Simulation summary

## hydroxylated α-cristobalite SiO$_{2}$(101) (single silanols, 4.9 OH/nm²), band of the antisymmetric Ru-C stretch of CH bonded to two C and Ru (one mode per cell) at the reacting site after the step O-H* + RuCp2 → O-Ru(C5H5)* + CpH, 1.6 nm² supercell
r²SCAN+rVV10 results
remark: such values missed their lab check in r2SCAN+rVV10; the product may have lower forms
harmonic wavenumber: 477 cm-1
harmonic wavenumber with D in place of H: 450 cm-1

## otherwise H-terminated Ge(110), band of the umbrella of SiH3 bonded to Si (one mode per cell) at the reacting site after the step Si2H6(g) → Si2H5* + H* (at two bonded surface atoms (bare Ge and bare Ge)), 1.4 nm² supercell
PBEsol results
remark: the product may have lower forms
harmonic wavenumber: 808 cm-1

## baddeleyite-type HfO$_{2}$, Si atom occupying a Hf lattice site, charge -1, C1 symmetry, local vibrational mode: the 2nd highest of 2, mainly a stretch of O-Si
HSE06 at r²SCAN's lattice results
remark: its lab check passed, but had no case like this; may lie within the host's longitudinal optical band
harmonic wavenumber: 853 cm-1

## diamond cubic Si [Fd-3m], Te on Si's site next to interstitial C, charge +2, C1 symmetry, local vibrational mode: the highest of 5, mainly a stretch of Si-C
RPBE at r²SCAN's lattice results
harmonic wavenumber (64-site cell, one k-point): 855 cm-1

## (0001) face of beta-Si$_{3}$N$_{4}$ carrying 6.0 NH$_{2}$ sites and 6.0 NH sites per nm², band of the rock of NH2 bonded to Si (7 modes per cell) at the reacting site before the step N-H* + MoF6 → N-MoF5* + HF, 1.5 nm² supercell
PBEsol results
remark: such values missed their lab check in r2SCAN+rVV10
harmonic wavenumber (intensity-weighted mean): 870 cm-1

## α-Al$_{2}$O$_{3}$, H at an interstitial site, charge -1, S6 symmetry, local vibrational mode: the highest of 2, an asymmetric Al-H-Al stretch
HSE06 at r²SCAN's lattice results
remark: rough, as the stretch pulls hard on its neighbours
harmonic wavenumber: 2185 cm-1

## 4H-SiC [P63mc], interstitial C next to interstitial O, 4H polytype, charge +1, Cs symmetry, local vibrational mode: the 3rd highest of 4
RPBE at r²SCAN's lattice results
harmonic wavenumber: 1028 cm-1

## gaseous SbH2⁻, singlet, anion of: antimony dihydride
ωB97X-D3(BJ) results
harmonic wavenumber (mode 1 of 3 in ascending order): 843 cm-1
harmonic wavenumber (mode 2 of 3 in ascending order): 1880 cm-1
harmonic wavenumber (mode 3 of 3 in ascending order): 1885 cm-1

## bare Ru(0001), loss peak (mostly the antisymmetric deformation of CH3 bonded to N) in the infrared difference spectrum (after less before, reacting groups only, field normal to the surface, 20 cm-1 line width) of the step NMe2* + H* → HNMe2 (earlier: HNMe2 dissociates at a bond to H), 1.0 nm² cell
r²SCAN+rVV10 results
remark: such values missed their lab check in r2SCAN+rVV10; the product may have lower forms
harmonic wavenumber: 1489 cm-1